DFT results

According to PBEsol, Cd at the Al position (CdAl) (site 1 of 5) in Ga3Al5N7P (P3m1, No. 156) (1 in 15) has a substitution energy of 3.47 eV.